Formula; Case; Functional; Remark; Result
homogeneous gas reaction in which TaHCl4 and BH3 swap ligands to yield TaH2Cl3 and BH2Cl; -; collision-limit rate theory on CCSD(T)//ωB97X-D3(BJ); "not checked against measurements; no saddle was found, and the real rate may be far lower; the pair may be trapped as a complex"; "upper-bound log₁₀[k∞(100 °C)/(cm³ molec⁻¹ s⁻¹)] -15.3; upper-bound log₁₀[k∞(200 °C)/(cm³ molec⁻¹ s⁻¹)] -13.8; upper-bound log₁₀[k∞(300 °C)/(cm³ molec⁻¹ s⁻¹)] -12.8; upper-bound log₁₀[k∞(400 °C)/(cm³ molec⁻¹ s⁻¹)] -12.2"
protonolysis reaction HfH2I2(g) + H2(g) → HfH3I(g) + HI(g); -; collision-limit rate theory on PW6B95-D3(BJ)//ωB97X-D3(BJ); "the same calculation in ωB97M-V missed its lab check on rates; no saddle was found, and the real rate may be far lower"; "upper-bound log₁₀[k∞(100 °C)/(cm³ molec⁻¹ s⁻¹)] -35.5; upper-bound log₁₀[k∞(200 °C)/(cm³ molec⁻¹ s⁻¹)] -29.7; upper-bound log₁₀[k∞(300 °C)/(cm³ molec⁻¹ s⁻¹)] -25.9; upper-bound log₁₀[k∞(400 °C)/(cm³ molec⁻¹ s⁻¹)] -23.3"
gas-phase protolysis Cu(P(CH3)3)(acac) + HCOOH → Cu(P(CH3)3)(HCOO) + Hacac; Hacac: acetylacetone (enol), acac: acetylacetonate; collision-limit rate theory on ωB97M-V//ωB97X-D3(BJ); "this method missed its lab check on rates; no saddle was found, and the real rate may be far lower"; "upper-bound log₁₀[k∞(100 °C)/(cm³ molec⁻¹ s⁻¹)] -9.7; upper-bound log₁₀[k∞(200 °C)/(cm³ molec⁻¹ s⁻¹)] -9.6; upper-bound log₁₀[k∞(300 °C)/(cm³ molec⁻¹ s⁻¹)] -9.5; upper-bound log₁₀[k∞(400 °C)/(cm³ molec⁻¹ s⁻¹)] -9.4"
formation of Nb(SiClF2)(CH3)3Cl from Nb(CH3)3Cl2 and SiF2 via gas-phase insertion; -; collision theory for hard spheres 5 Å across; "not checked against measurements; no saddle was found, and the real rate may be far lower; may be far slower at low pressure"; "upper-bound log₁₀[k∞(100 °C)/(cm³ molec⁻¹ s⁻¹)] -9.5; upper-bound log₁₀[k∞(200 °C)/(cm³ molec⁻¹ s⁻¹)] -9.5; upper-bound log₁₀[k∞(300 °C)/(cm³ molec⁻¹ s⁻¹)] -9.4; upper-bound log₁₀[k∞(400 °C)/(cm³ molec⁻¹ s⁻¹)] -9.4"
protonolysis reaction ScBr3(g) + H2O2(g) → Sc(OOH)Br2(g) + HBr(g); -; collision-limit rate theory on r2SCAN-D4//ωB97X-D3(BJ); "the same calculation in ωB97M-V missed its lab check on rates; no saddle was found, and the real rate may be far lower"; "upper-bound log₁₀[k∞(100 °C)/(cm³ molec⁻¹ s⁻¹)] -9.4; upper-bound log₁₀[k∞(200 °C)/(cm³ molec⁻¹ s⁻¹)] -9.3; upper-bound log₁₀[k∞(300 °C)/(cm³ molec⁻¹ s⁻¹)] -9.3; upper-bound log₁₀[k∞(400 °C)/(cm³ molec⁻¹ s⁻¹)] -9.3"
the gas-phase protolysis AlF3 + CH3SH → Al(CH3S)F2 + HF; -; collision-limit rate theory on PW6B95-D3(BJ)//ωB97X-D3(BJ); "the same calculation in ωB97M-V missed its lab check on rates; no saddle was found, and the real rate may be far lower"; "upper-bound log₁₀[k∞(100 °C)/(cm³ molec⁻¹ s⁻¹)] -19.4; upper-bound log₁₀[k∞(200 °C)/(cm³ molec⁻¹ s⁻¹)] -17.3; upper-bound log₁₀[k∞(300 °C)/(cm³ molec⁻¹ s⁻¹)] -15.9; upper-bound log₁₀[k∞(400 °C)/(cm³ molec⁻¹ s⁻¹)] -15.0"
gas-phase ligand exchange Hf(N(CH3)2)4 + AlH(CH3)2 → HfH(N(CH3)2)3 + Al(N(CH3)2)(CH3)2; -; collision-limit rate theory on r2SCAN-D4//ωB97X-D3(BJ); "not checked against measurements; no saddle was found, and the real rate may be far lower; the pair may be trapped as a complex"; "upper-bound log₁₀[k∞(100 °C)/(cm³ molec⁻¹ s⁻¹)] -10.0; upper-bound log₁₀[k∞(200 °C)/(cm³ molec⁻¹ s⁻¹)] -9.9; upper-bound log₁₀[k∞(300 °C)/(cm³ molec⁻¹ s⁻¹)] -9.8; upper-bound log₁₀[k∞(400 °C)/(cm³ molec⁻¹ s⁻¹)] -9.8"
homogeneous gas reaction in which NbHF4 and AlH3 swap ligands to yield NbH2F3 and AlH2F; -; collision-limit rate theory on PW6B95-D3(BJ)//ωB97X-D3(BJ); "not checked against measurements; no saddle was found, and the real rate may be far lower; the pair may be trapped as a complex"; "upper-bound log₁₀[k∞(100 °C)/(cm³ molec⁻¹ s⁻¹)] -9.4; upper-bound log₁₀[k∞(200 °C)/(cm³ molec⁻¹ s⁻¹)] -9.3; upper-bound log₁₀[k∞(300 °C)/(cm³ molec⁻¹ s⁻¹)] -9.3; upper-bound log₁₀[k∞(400 °C)/(cm³ molec⁻¹ s⁻¹)] -9.2"
homogeneous gas reaction in which AlH2(CH3) and BH3 swap ligands to yield AlH3 and BH2CH3; -; collision-limit rate theory on ωB97M-V//ωB97X-D3(BJ); "not checked against measurements; no saddle was found, and the real rate may be far lower; the pair may be trapped as a complex"; "upper-bound log₁₀[k∞(100 °C)/(cm³ molec⁻¹ s⁻¹)] -9.2; upper-bound log₁₀[k∞(200 °C)/(cm³ molec⁻¹ s⁻¹)] -9.1; upper-bound log₁₀[k∞(300 °C)/(cm³ molec⁻¹ s⁻¹)] -9.1; upper-bound log₁₀[k∞(400 °C)/(cm³ molec⁻¹ s⁻¹)] -9.1"
the gas-phase ligand exchange Sc(Me-amd)3 + AlH3 → ScH(Me-amd)2 + AlH2(Me-amd); Me-amd: N,N'-dimethylacetamidinate; collision theory for hard spheres 5 Å across; "not checked against measurements; no saddle was found, and the real rate may be far lower; the pair may be trapped as a complex"; "upper-bound log₁₀[k∞(100 °C)/(cm³ molec⁻¹ s⁻¹)] -9.4; upper-bound log₁₀[k∞(200 °C)/(cm³ molec⁻¹ s⁻¹)] -9.3; upper-bound log₁₀[k∞(300 °C)/(cm³ molec⁻¹ s⁻¹)] -9.3; upper-bound log₁₀[k∞(400 °C)/(cm³ molec⁻¹ s⁻¹)] -9.2"
the gas-phase ligand exchange MoH3Cl + AlH3 → MoH4 + AlH2Cl; -; collision-limit rate theory on CCSD(T)//ωB97X-D3(BJ); "not checked against measurements; no saddle was found, and the real rate may be far lower; the pair may be trapped as a complex"; "upper-bound log₁₀[k∞(100 °C)/(cm³ molec⁻¹ s⁻¹)] -9.7; upper-bound log₁₀[k∞(200 °C)/(cm³ molec⁻¹ s⁻¹)] -9.6; upper-bound log₁₀[k∞(300 °C)/(cm³ molec⁻¹ s⁻¹)] -9.6; upper-bound log₁₀[k∞(400 °C)/(cm³ molec⁻¹ s⁻¹)] -9.6"
the gas-phase ligand exchange YCp3 + AlH3 → YHCp2 + AlH2Cp; -; collision-limit rate theory on r2SCAN-D4//ωB97X-D3(BJ); "not checked against measurements; no saddle was found, and the real rate may be far lower"; "upper-bound log₁₀[k∞(100 °C)/(cm³ molec⁻¹ s⁻¹)] -18.3; upper-bound log₁₀[k∞(200 °C)/(cm³ molec⁻¹ s⁻¹)] -15.6; upper-bound log₁₀[k∞(300 °C)/(cm³ molec⁻¹ s⁻¹)] -13.8; upper-bound log₁₀[k∞(400 °C)/(cm³ molec⁻¹ s⁻¹)] -12.5"
the gas-phase ligand exchange HfH3Cl + SiH4 → HfH4 + SiH3Cl; -; collision-limit rate theory on ωB97M-V//ωB97X-D3(BJ); "not checked against measurements; no saddle was found, and the real rate may be far lower"; "upper-bound log₁₀[k∞(100 °C)/(cm³ molec⁻¹ s⁻¹)] -28.5; upper-bound log₁₀[k∞(200 °C)/(cm³ molec⁻¹ s⁻¹)] -24.5; upper-bound log₁₀[k∞(300 °C)/(cm³ molec⁻¹ s⁻¹)] -21.8; upper-bound log₁₀[k∞(400 °C)/(cm³ molec⁻¹ s⁻¹)] -20.0"
vapor-phase protolysis CuI + (CH3)2NNH2 -> Cu(CH3N(CH3)NH) + HI; -; collision-limit rate theory on PW6B95-D3(BJ)//ωB97X-D3(BJ); "the same calculation in ωB97M-V missed its lab check on rates; no saddle was found, and the real rate may be far lower; the pair may be trapped as a complex"; "upper-bound log₁₀[k∞(100 °C)/(cm³ molec⁻¹ s⁻¹)] -31.3; upper-bound log₁₀[k∞(200 °C)/(cm³ molec⁻¹ s⁻¹)] -26.8; upper-bound log₁₀[k∞(300 °C)/(cm³ molec⁻¹ s⁻¹)] -23.8; upper-bound log₁₀[k∞(400 °C)/(cm³ molec⁻¹ s⁻¹)] -21.7"
protonolysis reaction MoO(NH2)Cl3(g) + NH3(g) → MoO(NH2)2Cl2(g) + HCl(g); -; collision-limit rate theory on ωB97M-V//ωB97X-D3(BJ); "this method missed its lab check on rates; no saddle was found, and the real rate may be far lower; a second search found a slower path, over a saddle"; "upper-bound log₁₀[k∞(100 °C)/(cm³ molec⁻¹ s⁻¹)] -12.2; upper-bound log₁₀[k∞(200 °C)/(cm³ molec⁻¹ s⁻¹)] -11.7; upper-bound log₁₀[k∞(300 °C)/(cm³ molec⁻¹ s⁻¹)] -11.4; upper-bound log₁₀[k∞(400 °C)/(cm³ molec⁻¹ s⁻¹)] -11.1"
gas-phase ligand exchange Al(CH3)2Cl + Al(N(CH3)2)3 → Al(N(CH3)2)(CH3)2 + Al(N(CH3)2)2Cl; -; collision theory for hard spheres 5 Å across; "not checked against measurements; no saddle was found, and the real rate may be far lower; the pair may be trapped as a complex"; "upper-bound log₁₀[k∞(100 °C)/(cm³ molec⁻¹ s⁻¹)] -9.6; upper-bound log₁₀[k∞(200 °C)/(cm³ molec⁻¹ s⁻¹)] -9.5; upper-bound log₁₀[k∞(300 °C)/(cm³ molec⁻¹ s⁻¹)] -9.5; upper-bound log₁₀[k∞(400 °C)/(cm³ molec⁻¹ s⁻¹)] -9.5"
protonolysis reaction Ni(OH)Cl(g) + H2O(g) → Ni(OH)2(g) + HCl(g); -; collision-limit rate theory on r2SCAN-D4//ωB97X-D3(BJ); "the same calculation in ωB97M-V missed its lab check on rates; no saddle was found, and the real rate may be far lower"; "upper-bound log₁₀[k∞(100 °C)/(cm³ molec⁻¹ s⁻¹)] -20.4; upper-bound log₁₀[k∞(200 °C)/(cm³ molec⁻¹ s⁻¹)] -18.1; upper-bound log₁₀[k∞(300 °C)/(cm³ molec⁻¹ s⁻¹)] -16.6; upper-bound log₁₀[k∞(400 °C)/(cm³ molec⁻¹ s⁻¹)] -15.6"
homogeneous gas reaction in which TiHI3 and BH3 swap ligands to yield TiH2I2 and BH2I; -; collision-limit rate theory on ωB97M-V//ωB97X-D3(BJ); "not checked against measurements; no saddle was found, and the real rate may be far lower; the pair may be trapped as a complex"; "upper-bound log₁₀[k∞(100 °C)/(cm³ molec⁻¹ s⁻¹)] -23.1; upper-bound log₁₀[k∞(200 °C)/(cm³ molec⁻¹ s⁻¹)] -19.8; upper-bound log₁₀[k∞(300 °C)/(cm³ molec⁻¹ s⁻¹)] -17.6; upper-bound log₁₀[k∞(400 °C)/(cm³ molec⁻¹ s⁻¹)] -16.1"
gas-phase protolysis Co(acac)2 + H2O2 → Co(acac)(OOH) + Hacac; Hacac: acetylacetone (enol), acac: acetylacetonate; collision-limit rate theory on PW6B95-D3(BJ)//ωB97X-D3(BJ); "the same calculation in ωB97M-V missed its lab check on rates; no saddle was found, and the real rate may be far lower"; "upper-bound log₁₀[k∞(100 °C)/(cm³ molec⁻¹ s⁻¹)] -21.5; upper-bound log₁₀[k∞(200 °C)/(cm³ molec⁻¹ s⁻¹)] -18.5; upper-bound log₁₀[k∞(300 °C)/(cm³ molec⁻¹ s⁻¹)] -16.5; upper-bound log₁₀[k∞(400 °C)/(cm³ molec⁻¹ s⁻¹)] -15.1"
gas-phase oxidative addition NbHCp2 + SiH2Cl2 → NbH(SiH2Cl)Cp2Cl; -; collision-limit rate theory on r2SCAN-D4//ωB97X-D3(BJ); "the same calculation in ωB97M-V missed its lab check on rates; no saddle was found, and the real rate may be far lower; needs a change of spin, so may be far slower; may be far slower at low pressure; an atom bridges the metal and another atom in the product"; "upper-bound log10 k_inf (singlet pathway, T = 100 °C, k_inf in cm3 molecule-1 s-1) -9.6; upper-bound log10 k_inf (singlet pathway, T = 200 °C, k_inf in cm3 molecule-1 s-1) -9.5; upper-bound log10 k_inf (singlet pathway, T = 300 °C, k_inf in cm3 molecule-1 s-1) -9.5; upper-bound log10 k_inf (singlet pathway, T = 400 °C, k_inf in cm3 molecule-1 s-1) -9.5"
protonolysis reaction MoO(NH2)3Cl(g) + NH3(g) → MoO(NH2)4(g) + HCl(g); -; collision-limit rate theory on PBE0-D3(BJ)//ωB97X-D3(BJ); "the same calculation in ωB97M-V missed its lab check on rates; no saddle was found, and the real rate may be far lower"; "upper-bound log₁₀[k∞(100 °C)/(cm³ molec⁻¹ s⁻¹)] -23.3; upper-bound log₁₀[k∞(200 °C)/(cm³ molec⁻¹ s⁻¹)] -20.3; upper-bound log₁₀[k∞(300 °C)/(cm³ molec⁻¹ s⁻¹)] -18.3; upper-bound log₁₀[k∞(400 °C)/(cm³ molec⁻¹ s⁻¹)] -16.9"
protolytic cleavage of a ligand from HfF4 by HN(CH3)2 yielding Hf(N(CH3)2)F3 and HF in the gas phase; -; collision-limit rate theory on PW6B95-D3(BJ)//ωB97X-D3(BJ); "the same calculation in ωB97M-V missed its lab check on rates; no saddle was found, and the real rate may be far lower; the pair may be trapped as a complex; a second search found a slower path, over a saddle"; "upper-bound log₁₀[k∞(100 °C)/(cm³ molec⁻¹ s⁻¹)] -23.6; upper-bound log₁₀[k∞(200 °C)/(cm³ molec⁻¹ s⁻¹)] -20.6; upper-bound log₁₀[k∞(300 °C)/(cm³ molec⁻¹ s⁻¹)] -18.7; upper-bound log₁₀[k∞(400 °C)/(cm³ molec⁻¹ s⁻¹)] -17.3"
protolytic cleavage of a ligand from RhCl(PF3)2 by HN(CH3)2 yielding Rh(N(CH3)2)(PF3)2 and HCl in the gas phase; -; collision-limit rate theory on ωB97M-V//ωB97X-D3(BJ); "this method missed its lab check on rates; no saddle was found, and the real rate may be far lower; the pair may be trapped as a complex"; "upper-bound log₁₀[k∞(100 °C)/(cm³ molec⁻¹ s⁻¹)] -21.2; upper-bound log₁₀[k∞(200 °C)/(cm³ molec⁻¹ s⁻¹)] -19.0; upper-bound log₁₀[k∞(300 °C)/(cm³ molec⁻¹ s⁻¹)] -17.6; upper-bound log₁₀[k∞(400 °C)/(cm³ molec⁻¹ s⁻¹)] -16.5"
AlHF2(g) + AlH3(g) → 2 AlH2F(g); -; collision-limit rate theory on PBE0-D3(BJ)//ωB97X-D3(BJ); "not checked against measurements; no saddle was found, and the real rate may be far lower; the pair may be trapped as a complex"; "upper-bound log₁₀[k∞(100 °C)/(cm³ molec⁻¹ s⁻¹)] -9.4; upper-bound log₁₀[k∞(200 °C)/(cm³ molec⁻¹ s⁻¹)] -9.4; upper-bound log₁₀[k∞(300 °C)/(cm³ molec⁻¹ s⁻¹)] -9.4; upper-bound log₁₀[k∞(400 °C)/(cm³ molec⁻¹ s⁻¹)] -9.3"
the gas-phase protolysis MoH(O)2Br + H2 → MoH2(O)2 + HBr; -; collision-limit rate theory on PW6B95-D3(BJ)//ωB97X-D3(BJ); "the same calculation in ωB97M-V missed its lab check on rates; no saddle was found, and the real rate may be far lower"; "upper-bound log₁₀[k∞(100 °C)/(cm³ molec⁻¹ s⁻¹)] -29.2; upper-bound log₁₀[k∞(200 °C)/(cm³ molec⁻¹ s⁻¹)] -24.9; upper-bound log₁₀[k∞(300 °C)/(cm³ molec⁻¹ s⁻¹)] -22.0; upper-bound log₁₀[k∞(400 °C)/(cm³ molec⁻¹ s⁻¹)] -20.0"
the gas-phase protolysis ScBr2Cl + HCl → ScBrCl2 + HBr; -; collision-limit rate theory on ωB97M-V//ωB97X-D3(BJ); "this method missed its lab check on rates; no saddle was found, and the real rate may be far lower"; "upper-bound log₁₀[k∞(100 °C)/(cm³ molec⁻¹ s⁻¹)] -9.7; upper-bound log₁₀[k∞(200 °C)/(cm³ molec⁻¹ s⁻¹)] -9.6; upper-bound log₁₀[k∞(300 °C)/(cm³ molec⁻¹ s⁻¹)] -9.6; upper-bound log₁₀[k∞(400 °C)/(cm³ molec⁻¹ s⁻¹)] -9.6"
gas-phase protolysis of the hafnium complex Hf(N(CH3)2)4 by HI to give Hf(N(CH3)2)3I + HN(CH3)2; -; collision theory for hard spheres 5 Å across; "not checked against measurements; no saddle was found, and the real rate may be far lower"; "upper-bound log₁₀[k∞(100 °C)/(cm³ molec⁻¹ s⁻¹)] -9.6; upper-bound log₁₀[k∞(200 °C)/(cm³ molec⁻¹ s⁻¹)] -9.6; upper-bound log₁₀[k∞(300 °C)/(cm³ molec⁻¹ s⁻¹)] -9.5; upper-bound log₁₀[k∞(400 °C)/(cm³ molec⁻¹ s⁻¹)] -9.5"
homogeneous gas reaction in which InH2(CH3) and AlH3 swap ligands to yield InH3 and AlH2(CH3); -; collision theory for hard spheres 5 Å across; "not checked against measurements; no saddle was found, and the real rate may be far lower; a second search found a slower path, over a saddle"; "upper-bound log₁₀[k∞(100 °C)/(cm³ molec⁻¹ s⁻¹)] -9.4; upper-bound log₁₀[k∞(200 °C)/(cm³ molec⁻¹ s⁻¹)] -9.3; upper-bound log₁₀[k∞(300 °C)/(cm³ molec⁻¹ s⁻¹)] -9.3; upper-bound log₁₀[k∞(400 °C)/(cm³ molec⁻¹ s⁻¹)] -9.2"
protonolysis reaction CoCl2(g) + H2O2(g) → Co(OOH)Cl(g) + HCl(g); -; collision-limit rate theory on PBE0-D3(BJ)//ωB97X-D3(BJ); "the same calculation in ωB97M-V missed its lab check on rates; no saddle was found, and the real rate may be far lower"; "upper-bound log₁₀[k∞(100 °C)/(cm³ molec⁻¹ s⁻¹)] -16.3; upper-bound log₁₀[k∞(200 °C)/(cm³ molec⁻¹ s⁻¹)] -14.7; upper-bound log₁₀[k∞(300 °C)/(cm³ molec⁻¹ s⁻¹)] -13.6; upper-bound log₁₀[k∞(400 °C)/(cm³ molec⁻¹ s⁻¹)] -12.8"
homogeneous gas reaction in which TiHCl3 and BH3 swap ligands to yield TiH2Cl2 and BH2Cl; -; collision-limit rate theory on ωB97M-V//ωB97X-D3(BJ); "not checked against measurements; no saddle was found, and the real rate may be far lower; the pair may be trapped as a complex"; "upper-bound log₁₀[k∞(100 °C)/(cm³ molec⁻¹ s⁻¹)] -20.9; upper-bound log₁₀[k∞(200 °C)/(cm³ molec⁻¹ s⁻¹)] -18.2; upper-bound log₁₀[k∞(300 °C)/(cm³ molec⁻¹ s⁻¹)] -16.4; upper-bound log₁₀[k∞(400 °C)/(cm³ molec⁻¹ s⁻¹)] -15.1"
homogeneous gas reaction in which TaH3F2 and BH3 swap ligands to yield TaH4F and BH2F; -; collision-limit rate theory on CCSD(T)//ωB97X-D3(BJ); "not checked against measurements; no saddle was found, and the real rate may be far lower; the pair may be trapped as a complex"; "upper-bound log₁₀[k∞(100 °C)/(cm³ molec⁻¹ s⁻¹)] -20.3; upper-bound log₁₀[k∞(200 °C)/(cm³ molec⁻¹ s⁻¹)] -17.7; upper-bound log₁₀[k∞(300 °C)/(cm³ molec⁻¹ s⁻¹)] -15.9; upper-bound log₁₀[k∞(400 °C)/(cm³ molec⁻¹ s⁻¹)] -14.7"
gas-phase abstraction ScCp2Cl + GeH3 → ScCp2 + GeH3Cl; -; collision-limit rate theory on ωB97M-V//ωB97X-D3(BJ); "not checked against measurements; no saddle was found, and the real rate may be far lower"; "upper-bound log₁₀[k∞(100 °C)/(cm³ molec⁻¹ s⁻¹)] -19.5; upper-bound log₁₀[k∞(200 °C)/(cm³ molec⁻¹ s⁻¹)] -17.4; upper-bound log₁₀[k∞(300 °C)/(cm³ molec⁻¹ s⁻¹)] -16.0; upper-bound log₁₀[k∞(400 °C)/(cm³ molec⁻¹ s⁻¹)] -15.1"